DFT results

At the r2SCAN+U level, FeF3 [I4_1/amd, No. 141] shows a calculated Eg (direct) of 3.69 eV. At the r2SCAN+U level, TiTcO4 [I-4m2, No. 119] shows a calculated Eg (direct) of 1.14 eV. According to r2SCAN+rVV10, YMoSbO7 [P-1] has a calculated Eg (direct) of 3.68 eV. At the HSE06 level, Fe2Se3 [R-3c, No. 167] shows a calculated Eg (direct) of 1.25 eV. According to HSE06, Pa2Sn4O9 [I4/m, No. 87] has a calculated Eg (direct) of 3.31 eV. At the r2SCAN+U level, Ni10Ge3O16 [R-3m, No. 166] shows a calculated Eg (direct) of 3.18 eV. At the HSE06 level, AgZn2AlO4 [I-42m, No. 121] shows a calculated Eg (direct) of 2.43 eV. According to HSE06, Sc2SbNSe3 [P-3m1, No. 164] has a calculated Eg (direct) of 1.27 eV.